Substitutional sulfur on the nitrogen site adjacent to substitutional oxygen on the nitrogen site (SN–ON) in BN (F4̄3m, no. 216) (+1 charge state, S = 1/2, symmetry close to Cs) was studied in DFT-HSE06 (remark: this charge is never the stable one), where its total spin-up minus spin-down population of the B atoms equals 0.74 electrons, its total spin-up minus spin-down population of the N atoms equals 0.12 electrons, its total spin-up minus spin-down population of the O atoms equals 0.08 electrons and its total spin-up minus spin-down population of the S atoms equals 0.06 electrons.

Substitutional beryllium on the silicon site adjacent to substitutional boron on the carbon site (BeSi–BC) in 4H-SiC (4H, charge state -2, S = 1/2, hexagonal Si and quasi-cubic C sites, approximately Cs symmetry) was studied in DFT-HSE06, where its total spin-up minus spin-down population of the B atoms equals 0.49 electrons, its total spin-up minus spin-down population of the Be atoms equals 0.17 electrons, its total spin-up minus spin-down population of the C atoms equals 0.24 electrons and its total spin-up minus spin-down population of the Si atoms equals 0.10 electrons.